Crystal; Space group; Case; Theory; Result
Mg3O2S; P-3m1; -; DFT (PBE); ΔHf -2.09 eV atom⁻¹
Li2PdIn; F-43m; constrained to the Li2PdAl lattice; DFT-LDA; theoretical band gap Eg 0.00 eV
Si4Ge3; C2/m; -; DFT (PBE); mean atomic volume 19.9 Å^3/atom
Sr2SeCl2; Ibam; -; PBE+D3(BJ); mean atomic volume 34.4 Å^3/atom
Ba3Ti2SnO9; Cmmm; [010], [100] shear strain component = +3.38%; r2SCAN meta-GGA; "energy difference ΔE with respect to the unstrained lattice 4.744 meV per atom; shear stress σs 3.382 GPa"
Sn2Ge3Si3; Cm; uniaxial strain ε = -0.8% along [001]; r2SCAN meta-GGA; "a-axis lattice constant 13.70 Å; lattice parameter b 4.086 Å; c lattice constant 7.078 Å; calculated density 4.593 g/cc; mean NN distance 2.467 Å; shortest Sn nearest-neighbour distance 2.559 Å"
ThNi2Ge2; I4/mmm; -; SevenNet-l3i5 (machine-learned potential); wavenumber of the lowest-lying optical phonon at the Brillouin zone centre (negative if imaginary) -39.59 cm^-1
InGaAlP3; Pmm2; -; PET-OMat-S (machine-learned potential); mean atomic volume 22.6 Å^3/atom
NbWReS6; -; 2D form, biaxial in-plane strain ε = +2.4%; DFT (PBE); me* 1.17 m0
Ga2AsBr; P-6m2; -; DFT-LDA; average DOS within approximately ±0.2 eV of the Fermi level 0.137 states/eV per atom
MgZn2Te3; Cm; uniaxial strain ε = +2% along [100]; PBEsol0; theoretical direct band gap 2.688 eV
CdPbO2; P4mm; at 6 GPa; DFT (PBE); direction-averaged hole mass mh (harmonic mean) 0.382 m0
LiBi; P4/mmm; -; r2SCAN meta-GGA; mean atomic volume 23.9 Å^3/atom
Ba5ScMn2O10; I4/mmm; -; PBE+U; largest local spin magnetic moment μ_spin 3.630 Bohr magnetons
cubic perovskite calcium zirconium oxide; -; -; HSE06@PBE; theoretical band gap Eg 5.26 eV
HfZr3C3N; R3m; -; r2SCAN meta-GGA; mean atomic volume 12.7 Å^3/atom
Si3C2Ge; P3m1; -; DFT-LDA; average DOS within approximately ±0.4 eV of the Fermi level 0.209 states/eV per atom
Ca6Bi3Br2Cl; P31m; -; PET-OMAD-S (machine-learned potential); ΔHf -1.34 eV atom⁻¹
Mn2SeTe; P2/m; uniaxial strain ε = -1.5% along [001]; PBEsol+U; largest local spin magnetic moment μ_spin 4.534 Bohr magnetons
magnesium germanium nitride; P3m1; -; DFT-LDA; ΔHf -0.67 eV atom⁻¹
Ba4HfO6; R-3c; (0001)-plane biaxial strain: +1%, cell clamped out of plane; DFT (PBE); theoretical direct band gap 3.171 eV
ZrMoN2; P-3m1; -; DFT (PBEsol); average DOS within approximately ±0.2 eV of the Fermi level 0.312 states/eV per atom
nickeline (NiAs); P63/mmc; +1% biaxial strain in the (10-10) plane; DFT (PBEsol); wavenumber of the lowest-lying optical phonon at the Brillouin zone centre (negative if imaginary) 111.8 cm^-1
WPtS2Se2; P3m1; -; DFT-LDA; theoretical band gap Eg 0.00 eV